| crystal | space group | case | method | remark | result | experiment |
|---|---|---|---|---|---|---|
| C<sub>10</sub>H<sub>9</sub>IN<sub>2</sub>O | P-1 | - | DFT (LDA) | - | computed energy gap 3.0 eV | - |
| Sc<sub>4</sub>Bi<sub>2</sub>PSe | P4/mmm | - | DFT-HSE06 | - | heat of formation -1.2 eV atom⁻¹ | - |
| Ti<sub>2</sub>Zr<sub>2</sub>Se<sub>7</sub>Te | Pm | - | rev-vdW-DF2 | - | cell volume per atom 24 Å³/atom | - |
| Y<sub>2</sub>FeC<sub>2</sub> | C2/m | -1.5% biaxial strain in the (001) plane | PET-OMat-S (machine-learned potential) | - | cell volume per atom 15 Å³/atom | - |
| K5AgO2Se | P4/mmm | +2% uniaxial strain along [001] | DFT-PBEsol | doubtful | hole effective mass (harmonic mean over directions) 2.157 m₀ | - |
| SrBi<sub>2</sub>O<sub>6</sub> | P-31m | +1% uniaxial strain along [11-20] | mBJ | - | median optical excitation energy 7.908 eV | - |
| RbCdCl<sub>2</sub>Br | P4/mmm | -1% uniaxial strain along [001] | DFT-PBEsol | - | CBM effective mass 0.21 m₀ | - |
| Mg<sub>3</sub>AuIn<sub>2</sub> | P4/mmm | - | DFT-PBEsol | - | cell volume per atom 21 Å³/atom | - |
| Cu2InBSe4 | Fmm2 | - | DFT-r2SCAN | - | cell volume per atom 20 Å³/atom | - |
| Be<sub>8</sub>CoIrAl<sub>2</sub> | P-4m2 | +1% uniaxial strain along [100], other dimensions held | DFT-r2SCAN | doubtful | CBM effective mass 0.37 m₀ | - |
| W2Ru5Ni | Amm2 | -1% biaxial strain in the (001) plane | HSEsol | - | electronic DOS in a window of about ±0.2 eV centered on the Fermi energy 0.412 states/eV per atom | - |
| CsCl-type AgSc | - | - | LDA+SOC | - | electronic DOS in a window of about ±0.2 eV centered on the Fermi energy 0.866 states/eV per atom; Fermi velocity averaged over the Fermi surface 4.188 10⁵ m/s | - |
| Hf<sub>4</sub>Ru<sub>5</sub>Ga | P4/mmm | - | DFT-r2SCAN | - | electronic DOS in a window of about ±0.2 eV centered on the Fermi energy 0.195 states/eV per atom; G<sub>Hill</sub> 106.3 GPa; polycrystalline Young's modulus (Hill) 273.2 GPa; elastic stiffness constant C<sub>11</sub> 399.6 GPa; elastic stiffness constant C<sub>12</sub> 113.6 GPa; elastic stiffness constant C<sub>13</sub> 117.8 GPa | - |
| InCo<sub>2</sub>AsP | Fmm2 | - | AM05 | doubtful: it includes the strain energy of another functional's geometry | heat of formation -0.2 eV atom⁻¹ | - |
| hexagonal close-packed Al | - | - | DFT-r2SCAN | - | compression modulus 89 GPa | Al (Fm-3m): bulk modulus = 70 GPa |
| GaP | R-3m | +1.5% shear strain between [11-20] and [1-100] | DFT (LDA) | - | E(ε) − E(0) 0.798 meV/atom; shear stress τ 0.864 GPa | - |